We ran RPBE//rev-vdW-DF2 on the reaction NH* + O* → OH* + N* on Ru(0001) (remark: not checked against measurements) and found that its reaction energy (each species adsorbed separately) is 0.51 eV.
When the reaction O-H* + Mo(NtBu)2(NMe2)2 → O-Mo(NtBu)2(NMe2)* + HNMe2 (Mo(NtBu)2(NMe2)2 = bis(tert-butylimido)bis(dimethylamido)molybdenum) at a full inhibitor layer of (dimethylamino)trimethylsilane (bound by SiMe3(NMe2) + H* → SiC3H9* + C2H7N; 2.8 per nm²), less one molecule per cell, on amorphous SiO2 with 4.1 OH per nm² (1.45 nm² cell, gas at 10 Pa) is calculated with transition-state theory on optB88-vdW//r²SCAN+rVV10 (remark: not checked against measurements; one patch of a glass that a learned potential made; the slab has a lower form; with estimated vibrations), the log10 of the net rate per site in s⁻¹, ignoring competing reactions (150 °C) is 4.1, the log10 of the net rate per site in s⁻¹, ignoring competing reactions (250 °C) is 3.3 and the log10 of the net rate per site in s⁻¹, ignoring competing reactions (350 °C) is 2.1.
When a surface O atom (bonded to H and Hf, and to Hf of the adsorbate; 0.1 Å above the adsorbate-free surface's top heavy atom) beside the adsorbed product of the step O-HfCl3* + H2O → O-HfCl2(OH)* + HCl (earlier: HfCl4 binds at O-H and loses Cl as HCl) on hydroxylated monoclinic HfO$_{2}$($\bar{1}$11) surface (2.3 terminal OH/nm², 2.3 bridging OH/nm²) (adsorption density 0.76 nm⁻²) is calculated with r²SCAN ΔSCF on r²SCAN+rVV10 geometries (remark: its lab check passed, but had no case like this; the product may have lower forms), the core-level O 1s binding energy (from the vacuum level of the adsorbate-free surface, calibrated to one measured line) is 537.22 eV, the core-level O 1s binding-energy shift (relative to the substrate's own line) is 2.01 eV, the initial-state part of the O 1s shift (relative to the substrate's own line) is 0.95 eV and the final-state (screening) part of the O 1s shift (relative to the substrate's own line) is 1.06 eV.
We ran PBEsol on HSE06 geometries on a pair made of the H interstitial and a vacant N site in sinoite (Si$_{2}$N$_{2}$O) (charge +1, spin 1/2, about C1 symmetry, nucleus: Si with 1 H at 1.55 Å, 1 O at 1.59 Å and 2 N at 1.69 to 1.71 Å, 3.52 Å from the atom with the most spin, mean of 2 alike) (remark: this charge is never the stable one; the isotropic part lacks core polarization) and found that its isotropic ²⁹Si hyperfine coupling a is -196 MHz and its axial ²⁹Si hyperfine coupling b (A∥ = a + 2b) is -17.5 MHz.
When O-site C in TiN(111)/o-phase Hf$_{0.5}$Zr$_{0.5}$O$_{2}$/TiN(111) (distance to the outermost electrode plane 1.4 Å, interface 1, neighbours: 3 Ti, 1 Zr, sheet density 6.3×10¹³ cm⁻²) is calculated with LAK (remark: one site in one model; the defect moves or rebonds away from this site; far spins add noise; not checked against measurements), the formation energy at the electrode's Fermi level (against graphite and O2 molecules) is 3.63 eV.
We ran r²SCAN ΔSCF on r²SCAN+rVV10 geometries on a Cl atom (bonded to Zr; accepting an H bond from O; one of 4 alike) of intact adsorbed ZrCl4 on hydroxyl-terminated α-Al$_{2}$O$_{3}$(0001) at a bridging OH coverage of 15.3 nm⁻² (adsorption density 0.73 nm⁻²) (remark: its lab check passed, but had no case like this) and found that its core-level Cl 2p3/2 binding energy (from the vacuum level of the adsorbate-free surface, calibrated to one measured line) is 202.09 eV.
We ran DFT (r2SCAN) on an O atom (bonded to 2 In and 1 Ga; 3.35 Å from the defect) at an O vacancy holding one H (charge -1; as H on metal; the missing O was bonded to 2 Ga and 1 Zn; nearest metals Zn at 1.4 Å, Ga at 1.4 Å, Ga at 2.0 Å, Zn at 3.4 Å and Zn at 3.7 Å) in InGaZnO$_{4}$ quenched into the amorphous state at 3 K ps⁻¹ (remark: not checked against measurements; a learned potential made the glass; it may ionize in a larger cell; metals trap two of the electrons, and in HSE06 such forms are almost never as stable as charge +1; without the cell's charged background, about 0.2 eV higher per unit of positive charge; with the core hole its sign may differ) and found that its initial-state O 1s binding-energy shift (relative to its element's mean in the defect-free film) is -0.08 eV and its initial-state O 1s binding-energy shift (relative to the same atom without the defect) is 0.05 eV.
When *CH$_{3}$CH(CH$_{2}$)OH → *CH$_{3}$CH(CH)OH + *H over Rh(111) is calculated with rev-vdW-DF2 (remark: this method missed its lab check), the activation barrier from the adsorbed reactant is 0.35 eV.